optB86b-vdW gives Cu4La3Ru2 (C2/m, monoclinic) a density of states within about 0.2 eV of the Fermi level of 0.641 states/eV per atom.

DFT-PBEsol gives SrNiGeN (P4/nmm) (remark: doubtful) a density of states within about 0.2 eV of the Fermi level of 0.286 states/eV per atom.

DFT-PBEsol gives Ru4Ti5W (P4/mmm, tetragonal) a density of states within about 0.2 eV of the Fermi level of 0.488 states/eV per atom, a shear modulus (Hill average) of 107.1 GPa, a Young's modulus (Hill average) of 277.7 GPa, an elastic constant C11 of 403.6 GPa, an elastic constant C12 of 150.4 GPa and an elastic constant C13 of 134.4 GPa.

HISS gives the (100) face of AgW5 (Cmmm, orthorhombic) (9.1-Å-thick slab) a density of states within about 0.2 eV of the Fermi level of 0.637 states/eV per atom.

hybrid DFT (HSE06) gives the (101) face of BaCo4P4Y (P4/mmm, tetragonal) (7.0-Å-thick slab) a density of states within about 0.2 eV of the Fermi level of 0.215 states/eV per atom.

DFT-PBEsol gives a (010) film of AlAu2Zn2 (thickness t ≈ 14 Å (ordered-cell indices)) a density of states within about 0.2 eV of the Fermi level of 0.367 states/eV per atom.

hybrid DFT (HSE06) gives the (100) face of Al2InZn2 (I4/mmm, tetragonal) (7.9-Å-thick slab) (remark: doubtful) a density of states within about 0.2 eV of the Fermi level of 0.271 states/eV per atom.

hybrid DFT (HSE06) predicts that the (100) face of Nb2Se (C2/m, monoclinic) (20.8-Å-thick slab) has a density of states within about 0.2 eV of the Fermi level of 0.415 states/eV per atom.

DFT-PBEsol predicts that CN4Sc5 (I4/m, tetragonal) has a density of states within about 0.2 eV of the Fermi level of 0.306 states/eV per atom.

rev-vdW-DF2 gives Pd2CuAl3 (P4/mmm) a density of states within about 0.2 eV of the Fermi level of 0.281 states/eV per atom.

HSEsol predicts that the (110) surface of Zr3ZnN (Cmcm) (9.5 Å film) has a density of states within about 0.2 eV of the Fermi level of 0.615 states/eV per atom.

DFT-PBEsol gives the (110) face of MnRh4Ti5 (P4/mmm, tetragonal) (6.3-Å-thick slab) a density of states within about 0.2 eV of the Fermi level of 1.071 states/eV per atom and a largest spin moment on one atom of 0.941 μB.

DFT (r2SCAN) gives the (010) face of C6NbSc3Ta2 (C2/m, monoclinic) (9.5-Å-thick slab) a density of states within about 0.2 eV of the Fermi level of 0.168 states/eV per atom.

hybrid DFT (HSE06) gives the (100) face of AsSZr (Immm, orthorhombic) (8.9-Å-thick slab) a density of states within about 0.2 eV of the Fermi level of 0.100 states/eV per atom.

DFT-PBEsol predicts that the (110) face of Ag3AuMg (Cmcm, orthorhombic) (7.9-Å-thick slab) has a density of states within about 0.2 eV of the Fermi level of 0.310 states/eV per atom.

OFR2 gives the (001) face of In5Mg4Zn (P-1, triclinic) (13.5-Å-thick slab) (remark: doubtful) a density of states within about 0.2 eV of the Fermi level of 0.411 states/eV per atom.

r2SCAN+D3(BJ)-ATM gives the (100) surface of CaMg2Cu2 (I4/mmm) (6.2 Å film) a density of states within about 0.2 eV of the Fermi level of 0.446 states/eV per atom.

HSE12s predicts that the (010) face of Au3Pd2Sn2 (C2/m, monoclinic) (5.2-Å-thick slab) has a density of states within about 0.2 eV of the Fermi level of 0.395 states/eV per atom.

HSE12 gives a (100) film of GeRu2Ta (~8 Å thick, indexed on the ordered crystal's axes, outermost Ru replaced by Os) a density of states within about 0.2 eV of the Fermi level of 0.426 states/eV per atom.

DFT (r2SCAN) gives the (001) face of CCrN2Ti2 (Immm, orthorhombic) (13.3-Å-thick slab) a density of states within about 0.2 eV of the Fermi level of 0.295 states/eV per atom, a spin polarisation near the Fermi level of -0.62 % and a largest spin moment on one atom of 2.324 μB.

DFT (r2SCAN) gives the (100) face of CoMoP (Pnma, orthorhombic) (8.6-Å-thick slab) a density of states within about 0.2 eV of the Fermi level of 0.818 states/eV per atom.

v2-sregTM gives the (110) face of CuInPd4 (C2/m, monoclinic) (10.4-Å-thick slab) a density of states within about 0.2 eV of the Fermi level of 0.494 states/eV per atom.

DFT-PBEsol predicts that the (0001) face of Mg3Sc3Y (P63/m, hexagonal) (13.1-Å-thick slab) has a density of states within about 0.2 eV of the Fermi level of 1.718 states/eV per atom.

hybrid DFT (HSE06) gives the (100) face of As2Fe4Sc (P42/mnm, tetragonal) (10.4-Å-thick slab) a density of states within about 0.2 eV of the Fermi level of 0.284 states/eV per atom, a spin polarisation near the Fermi level of -36.76 % and a largest spin moment on one atom of 3.009 μB.